Calculated properties

When an Au atom dissolved interstitially in amorphous HfO$_{2}$ (charge -1, Fermi level at mid-gap, mean over cells' lowest sites) is calculated with DD-PBE0 on r2SCAN geometries (remark: not checked against measurements; a learned potential made the glass; the glass settled further in some cells), the incorporation energy relative to an isolated Au atom is 0.20 eV.

When Y on Ir's site in IrSi in Pnma (rich limits set by the pure elements or spontaneous vacancies, ignoring other compounds) is calculated with PBEsol on r2SCAN geometries (remark: not checked against measurements), the dissolution energy of Y from bulk Y (Ir-rich) is 1.17 eV and the dissolution energy of Y from bulk Y (Si-rich) is -0.29 eV.

We ran TASK on r2SCAN geometries on P63mc 4H-SiC with 1.56% substitution of Si by Pb (7.6×10²⁰ cm⁻³) (periodic array of neutral dopants, site beside 4 C (hexagonal), at the undoped r2SCAN lattice, site symmetry 3m, no spin-orbit coupling) (remark: not checked against measurements; another form is close in energy, and other methods may prefer it) and found that its shift of the lowest split CBM level upon doping is -0.011 eV, its fraction of conduction-band-edge spectral weight in the lowest of the split levels is 31 %, its doping-induced energy shift of the second level from the bottom of the split CB edge manifold is 0.033 eV and its spectral weight carried by the second-lowest level arising from the conduction-band-edge splitting is 63 %.

When an O atom (neighbours In at 2.10 Å (which has 5 O), Zn at 2.10 Å (4 O), In at 2.11 Å (6 O), In at 2.40 Å (6 O); 3.01 Å from the defect) at an O vacancy holding one H (charge +1; as H on metal; the missing O was bonded to 4 In; nearest metals In at 2.0 Å, In at 2.4 Å, In at 2.5 Å, In at 2.7 Å and Zn at 3.1 Å) in amorphous In-Zn mixed oxide with a molar In-to-Zn ratio of 5:1 is calculated with HSE06 ΔSCF on r2SCAN geometries (remark: not checked against measurements; a learned potential made the glass; without the cell's charged background, about 0.2 eV higher per unit of positive charge), the ΔE$_{B}$(O 1s) with respect to the pristine-film O average is 0.24 eV.

We ran ωB97M-V//ωB97X-D3(BJ) on the entrance-channel complex of the gas-phase Zr(CH$_{3}$O)$_{2}$Cl$_{2}$ + CH$_{3}$OH → Zr(CH$_{3}$O)$_{3}$Cl + HCl protolysis (singlet) (remark: not checked against measurements) and found that its enthalpy at 298 K with respect to the infinitely separated reactants is -68.8 kJ/mol.

We ran r2SCAN with half a core hole on an O atom (of a hydroxyl; neighbours Ga at 1.93 Å (which has 4 O), Ga at 1.98 Å (5 O); H at 1.003 Å; 1.0 Å from the defect) at interstitial H (charge +1; as a hydroxyl; nearest metals Ga at 2.3 Å, Ga at 2.4 Å, Ga at 2.7 Å, Ga at 3.0 Å and Ga at 3.0 Å) in amorphous InGaZnO_x (In/Ga/Zn molar ratio 1/4/1) (1 eV broadening, energy scale calibrated to ZnO's measured peak) (remark: not checked against measurements; a learned potential made the glass) and found that its oxygen K-edge photoabsorption cross section at peak 1 of 2 is 1.10 Mb and its cross section at the 2nd of 2 maxima in the O K-edge NEXAFS is 1.78 Mb.

When an In atom (bonded to 5 O at 2.03 to 2.20 Å; 4.3 Å from the defect's centre; 1.4 Å into the amorphous InGaZnO4 from the interface) at an O vacancy with added H (charge +3; 0.3 Å into the amorphous InGaZnO4 from the interface) in a stack of amorphous SiO2 on amorphous InGaZnO4 (model 2) is calculated with r2SCAN ΔSCF on HSE06 geometries (remark: atoms' shifts narrowly missed their lab check; one small model of the interface; includes a wider rearrangement of the stack; atoms move off their sites; the passivant doesn't stay bonded at the defect), the E$_{B}$ − ⟨E$_{B}$⟩ for In 3d (average taken inside the amorphous InGaZnO$_{4}$ without the defect) is 1.02 eV.

We ran r2SCAN on HSE06 geometries on a Na–Au defect pair (Na$_\text{i}$–Au$_\text{Si}$) in silicon (Si) (charge -1, spin 1/2, about C1 symmetry, nucleus: Si with 4 Si at 2.36 to 2.37 Å, 3.84 Å from the atom with the most spin) (remark: the isotropic part lacks core polarization) and found that its isotropic ²⁹Si hyperfine parameter A$_{iso}$ is -30.3 MHz and its anisotropic part b of the silicon-29 hyperfine interaction (where A∥ = a + 2b) is -4.16 MHz.

When a Ru-for-Al substitution in Al$_{7}$BN$_{8}$ in #8 (an ordered alloy, on the 4b site with 4 N neighbours at a mean 1.90 Å) is calculated with r2SCAN, the Q$_{Bader}$(Ru), q = +3 is 1.62 e, the Q$_{Bader}$(Ru), q = +2 is 1.43 e, the Q$_{Bader}$(Ru), q = +1 is 1.21 e, the Q$_{Bader}$(Ru), q = 0 is 0.98 e and the Q$_{Bader}$(Ru), q = -1 is 0.64 e.

When the band of the O-H stretch of weakly hydrogen-bonded OH bonded to Si (2 modes per cell) at the reacting site after the step O-HfCl3* + O → O-HfOCl2* + Cl (earlier: HfCl4 binds at O-H and loses Cl as HCl) on (101)-oriented alpha-cristobalite SiO$_{2}$ with 4.9 Q3 Si-OH surface sites per nm² (1.6 nm² cell) is calculated with r2SCAN+rVV10 (remark: the product may have lower forms), the average interatomic distance in the bonds that stretch is 0.965 Å, the longitudinal Cartesian force constant between the bonded atoms is 48.7 eV/Å² and the HB length (H...O) is 2.52 Å.

We ran r2SCAN ΔSCF on a H–Ca defect pair (H$_\text{i}$–Ca$_\text{La}$) in rhombohedral perovskite lanthanum aluminum oxide (charge 0, atom: Al with 6 O at 1.82 to 2.05 Å, 2.0 Å from the defect) (remark: such values missed their lab check, which had only other elements) and found that its E$_{B}$(Al 2p) − E$_{B}$(Al 2p, perfect crystal) is 0.22 eV, its Al 2p initial-state CLS vs. defect-free bulk is 0.23 eV and its final-state contribution to the Al 2p core-level shift relative to the perfect crystal is -0.01 eV.

We ran HSE06 ΔSCF on r2SCAN geometries on the nearest metal to an H on metal at an O vacancy holding one H (charge +1) in amorphous In-Ga oxide (In:Ga = 2:1) (remark: not checked against measurements; a learned potential made the glass; some sites include a lasting rearrangement of the glass) and found that its site-to-site variation (1σ) in the In 3d core-level shift across the 10 sites where the atom in question is In is 0.26 eV.

When an O atom (of a hydroxyl; neighbours Ga at 2.06 Å (which has 6 O), Ga at 2.08 Å (4 O), In at 2.23 Å (6 O); H at 1.034 Å; 1.03 Å from the defect) at interstitial H (charge -1; as a hydroxyl; nearest metals In at 2.5 Å, In at 2.5 Å, Ga at 2.5 Å, Ga at 2.6 Å and In at 2.6 Å) in amorphous In-Ga mixed oxide with a molar In-to-Ga ratio of 1:2 is calculated with r2SCAN (remark: such values missed their lab check; a learned potential made the glass; metals trap two of the electrons, and in HSE06 such forms are almost never as stable as charge +1), the ¹⁷O QCC (C_Q) is -2.45 MHz and the quadrupolar asymmetry parameter η$_{Q}$ is 0.88.

When the aqueous cleavage of the Si-O bond of Si(C(CH$_{3}$)$_{3}$)(OH)$_{2}$-OSiH$_{3}$ (a cluster model of a low-k film or a silane's monolayer) by HF with H$_{3}$O⁺ (3 further explicit waters, etchant at 1 mol/L, its parts already together, associative path) is calculated with ωB97M-V/SMD//B3LYP-D4 (remark: this method missed its lab check), the ΔG$_{RC}$ relative to isolated reactants (T = 25 °C) is 20.8 kJ/mol, the first transition-state Gibbs energy referenced to infinitely separated reactants (silicon–fluorine bond formation and 3 hydrogen transfers, 25 °C) is 75.6 kJ/mol, the Gibbs energy change from the separated reactants to the first intermediate (adduct) at 25 °C is 34.4 kJ/mol, the Gibbs free energy of the second transition state (H transfer) relative to the separated reactants at 25 °C is 66.1 kJ/mol, the Gibbs energy ΔG of the 2nd intermediate (addition complex) relative to the infinitely separated reactants at 25 °C is 56.1 kJ/mol and the Gibbs free energy of the third intermediate (adduct) relative to the separated reactants at 25 °C is 50.2 kJ/mol.

When a Zn atom (bonded to 3 O and 1 H; to 5 O without the defect; 1.72 Å from the defect) at an O vacancy holding one H (charge +1; as H on metal; the missing O was bonded to 1 Ga and 3 Zn; nearest metals Zn at 1.7 Å, Zn at 2.3 Å, Zn at 2.5 Å, Zn at 2.6 Å and Ga at 3.3 Å) in amorphous Ga-Zn mixed oxide with a molar Ga-to-Zn ratio of 1:2 is calculated with HSE06 on r2SCAN geometries (remark: such values missed their lab check; a learned potential made the glass; includes a lasting rearrangement of the glass), the C_Q(⁶⁷Zn) is 7.0 MHz.

We ran LAK on r2SCAN geometries on an O atom (bonded to 2 Ga and 1 Zn at 1.82 to 2.06 Å) (the lower in coupling of 2 such) in amorphous Ga-Zn mixed oxide with a molar Ga-to-Zn ratio of 5:1 (defect-free, quenched sample 4) (remark: such values missed their lab check; a learned potential made the glass) and found that its ¹⁷O QCC (C_Q) is -3.19 MHz.

When the etch step (*Ge)2(*GeH)Ge• + SF4(g) → (*Ge)2(*GeH)GeF + SF3(g) (the dangling bond taking F from SF4) on hydrogen-passivated Ge(100)-2×1 surface with one hydrogen atom on each dimer atom (1.28 nm² cell) is calculated with r2SCAN+rVV10 (remark: a structure isn't fully relaxed), the d(Ge–F) of the new bond in the product is 1.77 Å.

We ran transition-state theory on rev-vdW-DF2//r2SCAN+rVV10 on the ligand transfer F* + BCl3 → Cl* + BFCl2, which hands Cl to a top Al atom (originally bonded to 2 O and 2 F; already with 1 Cl in place of as many F) on F-terminated α-Al$_{2}$O$_{3}$(0001) (10.2 F/nm²) (1.37 nm² cell) (remark: r2SCAN+rVV10 missed its lab check on barriers; a lower path may exist; the saddle may be that of another motion; the starting surface has a lower form) and found that its log10 of the rate of passing over the activation barrier in s⁻¹ per available site, gas reactant at 1 Torr, 150 °C is -24.0, its log10 of the rate of passing over the activation barrier in s⁻¹ per available site, gas reactant at 1 Torr, 250 °C is -19.3, its log10 of the rate of passing over the activation barrier in s⁻¹ per available site, gas reactant at 1 Torr, 350 °C is -16.1, its log10 k (k in s⁻¹) at 150 °C, starting from the adsorbed state is -15.2, its log10 k (k in s⁻¹) at 250 °C, starting from the adsorbed state is -9.9 and its log10 k (k in s⁻¹) at 350 °C, starting from the adsorbed state is -6.4.

We ran r2SCAN on HSE06 geometries on a Ta–Sr defect pair (Ta$_\text{Hf}$–Sr$_\text{Hf}$) in hafnium dioxide (HfO$_{2}$) in #29 (charge -2, spin 1/2, about C1 symmetry, nucleus: Ta with 7 O at 1.90 to 2.30 Å, part of the defect and with the most spin) (remark: the electron may be partly the host's own) and found that its site spin magnetisation (Voronoi-cell integration) is 0.682 electrons.

When the reaction CH3* → CH2* + H* on Si-terminated NbSi2(10-12) precovered with 7.8 CH3 per nm² (1.53 nm² cell) is calculated with optB88-vdW//rev-vdW-DF2 (remark: the same calculation in rev-vdW-DF2 missed its lab check on clean surfaces' barriers; the surface itself rearranges; the layer rearranges into a higher form than its reference, and a lower one may exist; may include a further rebuilding of the surface), the activation energy (E$_{a}$) relative to the adsorbed reactant state is 0.68 eV and the change in apparent activation energy relative to the clean surface, both measured from the gas phase is 0.56 eV.

When the aqueous cleavage of the Al-N bond of [Al(OH)3-NH2]⁻ (a cluster model of AlN in an alkali) by HF (3 further explicit waters, etchant at 1 mol/L, a path on which the metal first binds the new group) is calculated with ωB97M-V/C-PCM//B3LYP-D4 (remark: this method missed its lab check; the metal has fewer neighbors than in many solids, so may react far more easily than its film; the metal may hold too few waters; ωB97M-V's barriers on metals are below measured ones), the ΔG‡ at 25 °C (maximum rise in G from the reactants or any prior minimum) is 16.3 kJ/mol and the decadic logarithm of the Eyring–Polanyi rate per bond in s⁻¹ at 25 °C with etchant at 1 mol dm⁻³ is 9.9.

When a Si–Si defect pair (Si$_\text{Hf}$–Si$_\text{Hf}$) in HZO (HfZrO$_{4}$) in #7 (polar orthorhombic phase, Hf and Zr in alternate (001) planes, charge -1, spin 1/2, about C1 symmetry, nucleus: Zr with 8 O at 2.15 to 2.62 Å, with the most spin) is calculated with DD-PBE0 on HSE06 geometries (remark: hardly checked against measurements for such a metal; this charge is never the stable one; the orbital term is left out, and may be large; the isotropic part lacks core polarization), the Zr-91 spin-dipolar hyperfine constant A$_{dip}$ (A∥ = A$_{iso}$ + 2A_dip) is -20.2 MHz.

When the band of the scissor of NH2 bonded to Si (6 modes per cell) at the reacting site before the step N-H* + HfCl4 → N-HfCl3* + HCl on β-Si3N4(10-10) with 4.5 NH2 and 4.5 NH per nm² (1.3 nm² cell) is calculated with rev-vdW-DF2 (remark: such values missed their lab check in r2SCAN+rVV10), the intensity-weighted band center in the harmonic approximation is 1538 cm⁻¹.

When a Sb-for-La substitution in hexagonal lanthanum(III) oxide (charge +1, spin 1/2, about C3v symmetry, nucleus: O with 4 La at 2.35 to 2.48 Å, 3.99 Å from the atom with the most spin) is calculated with HSE06 (remark: this charge is never the stable one), the a$_{iso}$(¹⁷O) is -1.73 MHz, the uniaxial hyperfine constant b of the oxygen-17 nucleus (A∥ = a + 2b) is -1.20 MHz, the ¹⁷O NQCC is -0.58 MHz, the electric field gradient asymmetry parameter is 0.00, the site spin magnetisation (Voronoi-cell integration) is 0.012 electrons and the N$_{p}$↑ − N$_{p}$↓ in the atom's PAW sphere is 0.006 electrons.

We ran HSE06 on r2SCAN geometries on an O atom (bonded to 4 In; 2.98 Å from the defect) at an O vacancy (charge 0; the missing O was bonded to 4 In; nearest metals In at 1.8 Å, In at 2.0 Å, In at 2.4 Å, In at 2.6 Å and In at 3.3 Å) in amorphous In-Ga oxide (In:Ga = 3:1) (remark: such values missed their lab check; a learned potential made the glass; it may ionize in a larger cell) and found that its ¹⁷O QCC (C_Q) is -2.67 MHz.

We ran ωB97X-D3(BJ) on the transition state of the gas-phase ligand exchange Ni(CH2CHCH2)Cp + SiH2I2 → NiCpI + SiH2ICH2CHCH2 (singlet path, step 2 of 2) and found that its d(Si–C) for the bond formed by the reaction is 2.23 Å and its Mayer bond order (MBO) of the Si–C bond created during the reaction is 0.46.

We ran r2SCAN+rVV10 on one Cd atom on free-standing monolayer 1H-MoSe2 with two Se vacancies, one in each face and as close as they can be (where it lands) and found that its Bader charge of Cd is 0.26 e, its μ_Cd (Hirshfeld) is 0.59 μ_B, its N↑ − N↓ is 2 μ_B and its shortest cadmium–molybdenum distance is 3.03 Å.

We ran RPBE//rev-vdW-DF2 on the surface step MoF$_{5}$* + Si* → MoF$_{4}$* + SiF* on the Si-terminated tetragonal MoSi$_{2}$(112) surface carrying 16.9 preadsorbed Si per nm² (1.24 nm² cell) (remark: the surface itself rearranges; the layer rearranges into a lower form than its reference; an adsorbed state may be short-lived; a ligand has nearly left the adsorbed molecule; the layer has a lower arrangement that the search missed) and found that its activation barrier with respect to the separately adsorbed reactants is 0.57 eV.

When N on O's site near the interface of Al2SiO5 on GaN(0001) (0.8 Å into the amorphous Al2SiO5 from interface 1, the Ga face, (0001), of GaN against Al2SiO5, at a site bonded to 2 Al + 1 Ga) is calculated with TASK (remark: one site in one model; not converged with the cell's size; the same calculation in HSE06 missed its lab check), the effective correlation energy U (negative for negative-U behavior), charge state +2 is 1.77 eV, the effective correlation energy U (negative for negative-U behavior), charge state +1 is -0.96 eV and the effective correlation energy U (negative for negative-U behavior), charge state 0 is 1.55 eV.

When tetragonal (P42/nmc) Hf$_{0.5}$Zr$_{0.5}$O$_{2}$ co-doped with 12.5 at.% Y and 6.25 at.% Mo (cation basis) (stress-free, one quasi-random Hf13Zr13Y4Mo2O64 cell) is calculated with HSE06 (remark: the same calculation in r2SCAN+rVV10 missed its lab check; the tetragonal cell is distorted, and is tetragonal only on average), the mean static dielectric constant at fixed strain is 32.5, the lowest principal clamped static permittivity ε^S is 22.9, the intermediate principal clamped static permittivity ε^S is 34.8 and the largest principal static dielectric constant at fixed strain is 39.7.

When an extra Au atom in amorphous Si2N2O (charge 0, mean over cells' lowest sites) is calculated with HSE06 on r2SCAN geometries (remark: not checked against measurements; a learned potential made the glass; charge or spin leaves the guest in some cells), the incorporation energy relative to an isolated Au atom is -0.20 eV.

When the aqueous cleavage of the Ga-O bond of Ga(OH)2(H2O)-OSn(OH)3 (a cluster model of an oxide of In, Ga, Zn or Sn, such as IGZO or ITO) by HF with H3O⁺ (3 further explicit waters, etchant at 1 mol/L, its parts already together, a path on which the metal first binds the new group) is calculated with LC-ωPBE-D3(BJ)/SMD//B3LYP-D4 (remark: this method missed its lab check; the change with temperature is unreliable; the metal has fewer neighbors than in many solids, so may react far more easily than its film; the metal may hold too few waters; ωB97M-V's barriers on metals are below measured ones; forms with a further bridge, which can be much lower, were left out), the base-10 logarithm of the per-bond Eyring rate in s⁻¹ at 80 °C and a pre-associated etchant concentration of 1 mol L⁻¹ is 5.3.